The reaction Si(OEt)4 → Si(OEt)3* + OEt* (dissociative adsorption) on bare Si(100), with buckled dimers (p(2×2)) (1.18 nm² cell) was studied in r²SCAN+rVV10, where its length of the new Si-Si bond in the product equals 2.35 Å and its final-state O–Si bond length (new bond) equals 1.66 Å.